Calculated properties

## isolated neutral Rh–Au atom pair, pair energy minus the sum of the isolated-atom energies, lowest state found
scalar-relativistic MP2 results
remark: not checked against measurements
interatomic potential at 1.5 Å: 27.21 eV
interatomic potential at 1.6 Å: 16.29 eV
interatomic potential at 1.8 Å: 5.048 eV
interatomic potential at 2 Å: 0.313 eV
interatomic potential at 2.2 Å: -1.781 eV
interatomic potential at 2.4 Å: -2.394 eV